hydroxylated wurtzite ZnO(0001), with 5.6 bridging OH per nm², surface Zn atom (bonded to 4 O; 1.3 Å below the adsorbate-free surface's top heavy atom; Zn-O 1.95 to 2.03 Å) beside the adsorbed product of the step OH* + AcOH → OAc* + H2O, coverage 0.92 per nm²
functional: HSE06 ΔSCF on r²SCAN+rVV10 geometries
remark: the slab has an unscreened polarization field; the slab's own field lowers the top's lines by roughly 0.2 eV against the substrate's; its calibration, in a metal, may not carry over; the product may have lower forms
core-level Zn 2p3/2 binding energy (from the vacuum level of the adsorbate-free surface, calibrated to one measured line): 1024.38 eV